Calculated properties

rutile TiO2 (P42/mnm), (100) surface, 11.5 Å film by DFT (PBEsol) -> electron affinity χ 5.6 eV [measured: TiO2 (rutile, P42/mnm): electron affinity = 3.9 eV (approximate)]
(100)-oriented orthorhombic Si2C surface (Imm2, No. 44), film thickness 9.7 Å by non-SCC DFTB (tight binding) -> surface energy σ 1.6 J/m2
rhombohedral InGa3AlP5 (R3m, No. 160), neutral V_{Ga} center (site 1 of 3), 40-atom host supercell by r2SCAN meta-GGA -> avg. 1NN radial relaxation around the defect (+ outward, − inward) -0.034 angstrom, largest displacement of a host atom 0.079 angstrom
monoclinic HfZrSeS5 (Pm, No. 6) by HSE06@PBE -> calculated band-gap energy 1.4 eV